When the (101) surface of Ag9Cu (P4/m) (10.1 Å film) is calculated with r²SCAN (remark: doubtful: the cell, or its vacuum, may be too small for this result), the work function Φ is 4.04 eV.
When an ultrathin sheet of ScGeTe₄ (No. 36) (1 layer) is calculated with rev-vdW-DF2, the work function Φ is 5.09 eV.
We ran r²SCAN on the Sn₄Pd₂Sb (10-11) surface (No. 166) (7.7 Å film) and found that its work function Φ is 4.26 eV.
We ran HSE06 on a (100)-cut slab of Pt₇Rh₃ (about 14 Å thick ({110} on the underlying cubic axes), with Au for the outermost Pt) and found that its work function Φ is 4.83 eV.
We ran MS-PBEl on the L12 Ir₃Ta (3 1 1) surface (3.5 Å film) and found that its work function Φ is 4.62 eV.
When the (001) surface of TiAs (P213) (7.5 Å film) is calculated with HSE06 (remark: doubtful), the work function Φ is 3.97 eV.
When the Al₄RhRu₃ (1 0 0) surface (No. 139) (4.2 Å film) is calculated with PBEsol, the work function Φ is 4.82 eV.
We ran r²SCAN on the Al₃CuPt₄ (1 0 0) surface (No. 69) (7.9 Å film) (remark: doubtful) and found that its work function Φ is 4.84 eV.
We ran PBEsol on a (010)-cut slab of TiInAgS₃ (about 8 Å thick (on the ordered crystal's own axes), with Tl for the outermost In) and found that its work function Φ is 4.18 eV.
When the ZrHf₂C₃ (1 0 0) surface (No. 139) (9.8 Å film) is calculated with r2SCAN+SOC, the work function Φ is 3.33 eV.
When the (010) surface of NbPd2 (Immm) (5.9 Å film) is calculated with TASK, the work function Φ is 3.67 eV.
When the (100) surface of Ag2CuSnSe4 (I-42m) (11.4 Å film) is calculated with PBEsol, the work function Φ is 4.93 eV.
When the (100) surface of Zr2MoGe2 (P4/mbm) (6.8 Å film) is calculated with rev-vdW-DF2, the work function Φ is 4.14 eV.
When a (100) film of CaCuAl (about 14 Å thick (on the ordered crystal's own axes), with Pt for the outermost Cu) is calculated with LDA, the work function Φ is 3.84 eV.
We ran r²SCAN on the (010) surface of La2ZnSi (P21/m) (4.1 Å film) and found that its work function Φ is 2.36 eV.
When the Fe₃CrSb₄ (10-10) surface (No. 164) (3.4 Å film) is calculated with HSEsol, the work function Φ is 4.54 eV.
We ran PBEsol on the Al₄Pt₄Ba (0 0 1) surface (No. 87) (9.2 Å film) and found that its work function Φ is 4.50 eV.
When the (110) surface of Mg4ScRh5 (P4/mmm) (4.4 Å film) is calculated with rMS-RPBEl, the work function Φ is 3.76 eV.
When the PrAsTe (0 1 0) surface (No. 62) (4.1 Å film) is calculated with PBEsol, the work function Φ is 4.70 eV.
We ran PBEsol+SOC on the Al₂IrV (1 1 0) surface (No. 225) (4.3 Å film) and found that its work function Φ is 4.50 eV.
We ran r2SCAN+D3(BJ) on the (110) surface of V2MoSi (Ama2) (7.7 Å film) and found that its work function Φ is 4.17 eV.
When the (101) surface of Co4NiAl5 (P4/mmm) (11.0 Å film) is calculated with PBEsol, the work function Φ is 4.17 eV.
When the Ni₂CoTiSi₂ (1 0 0) surface (No. 11) (11.4 Å film) is calculated with mBEEF, the work function Φ is 4.76 eV.
When the (010) surface of Cr2B (Fddd) (7.3 Å film) is calculated with HSE06, the work function Φ is 3.85 eV. Experiment gives Cr2B (Fddd) a work function of 2.46 eV (extrapolated to 0 K from linear high-temperature dependence).
When a (110) film of Ti4RhAg (about 8 Å thick) is calculated with LDA (remark: doubtful: the cells may be in different spin or electronic states, so their differences needn't come from the stated change), the work function Φ is 4.27 eV.
When the PdZrSc₂ (1 1 0) surface (No. 123) (9.3 Å film) is calculated with HISS, the work function Φ is 3.43 eV.
When a (100)-cut slab of Ga₂Ta₄C (about 7 Å thick (on the ordered crystal's own axes), with Ti for the outermost Ta) is calculated with rMS-RPBEl, the work function Φ is 4.04 eV.
We ran optB86b-vdW on the Rh₂SrSiGe (1 1 0) surface (No. 129) (8.5 Å film) and found that its work function Φ is 3.84 eV.
When the (001) surface of MgY2S3 (I4/mmm) (8.2 Å film) is calculated with HSE03, the work function Φ is 1.96 eV.
When the Zn₂Cu₂Au₂Pd (0 0 1) surface (No. 12) (18.8 Å film) is calculated with PBEsol, the work function Φ is 4.69 eV.
When the Mo₃Ta₂ (1 1 0) surface (No. 123) (9.0 Å film) is calculated with r2SCAN+SOC, the work function Φ is 4.58 eV.
We ran WC on a (100)-cut slab of CuAu₅ (about 10 Å thick, with Zn for the outermost Au) and found that its work function Φ is 3.32 eV.